Calculated properties

[DFT-r2SCAN] UZr2C3 (space group C2/m): ΔEf = -0.77 eV atom⁻¹
[DFT-r2SCAN] Zr3AlSi5 (space group Cmcm): ΔEf = -0.65 eV atom⁻¹
[DFT-r2SCAN] filled skutterudite LaCo4P12: ΔEf = -0.56 eV atom⁻¹
[DFT-r2SCAN] Cs3Ta2As4O12Cl (space group C2/m): ΔEf = -2.08 eV atom⁻¹
[r²SCAN+rVV10] Pd3Cu2Au4Sn (space group Cmmm): ΔEf = -0.21 eV atom⁻¹
[r²SCAN+rVV10] Si16S31 (space group P1): ΔEf = -0.70 eV atom⁻¹
[DFT-r2SCAN] LuNiSn (space group Pnma): ΔEf = -0.66 eV atom⁻¹
[DFT-r2SCAN] CuBe2GaTe4 (space group I-4): ΔEf = -0.39 eV atom⁻¹
[DFT-PBEsol] MgTiPt2 (space group Fm-3m): ΔEf = -0.83 eV atom⁻¹
[r²SCAN+rVV10] Ba4Sr2C9 (space group C2/m): ΔEf = -0.15 eV atom⁻¹
[DFT-r2SCAN] Zr13Hg6N8 (space group P-3m1): ΔEf = -1.26 eV atom⁻¹
[DFT-r2SCAN] Hf6Os5Ag2 (space group I4/mmm): ΔEf = -0.57 eV atom⁻¹